Computed values

DFT (PBEsol) predicts that the neutral Co vacancy (V_Co) (6-fold site) in Co3Fe3O8 in R-3m (28-atom cell) has an average nearest-neighbor outward relaxation at the defect site of 0.191 Å and a maximum host-atom displacement of 0.198 Å.
DFT (PBEsol) gives the neutral Cu vacancy (V_Cu) in AlCuTi2 in Cmmm (32-atom cell) an average nearest-neighbor outward relaxation at the defect site of 0.015 Å and a maximum host-atom displacement of 0.146 Å.
DFT (PBE) predicts that the neutral Pd vacancy (V_Pd) in Pd2Pt in I4/mmm (27-atom cell) has an average nearest-neighbor outward relaxation at the defect site of -0.047 Å and a maximum host-atom displacement of 0.056 Å.
DFT (PBEsol) gives a neutral Ta antisite on the Nb site (Ta_Nb) (site 2 of 2) in ordered Ta0.25Nb0.75N in C2 (32-atom cell) an average nearest-neighbor outward relaxation at the defect site of -0.011 Å and a maximum host-atom displacement of 0.013 Å.
DFT (r2SCAN) predicts that a neutral Ge antisite on the Sb site (Ge_Sb) in GST124 in R-3m (28-atom cell) has an average nearest-neighbor outward relaxation at the defect site of -0.110 Å and a maximum host-atom displacement of 0.239 Å.
PBE+D3(BJ) predicts that a neutral W vacancy (next to 6 S) in WSeS in P-6m2 (36-atom cell) has an average nearest-neighbor outward relaxation at the defect site of 0.017 Å and a maximum host-atom displacement of 0.311 Å.
DFT (PBEsol) gives a neutral N vacancy (site 1 of 3) in Ga2AlN3 in Cmc21 (24-atom cell) an average nearest-neighbor outward relaxation at the defect site of -0.054 Å and a maximum host-atom displacement of 0.097 Å.
DFT (PBEsol) gives the neutral Te vacancy (V_Te) in Ga2FeTe4 in P-42m (28-atom cell) (remark: not the ground state) an average nearest-neighbor outward relaxation at the defect site of -0.336 Å and a maximum host-atom displacement of 0.657 Å.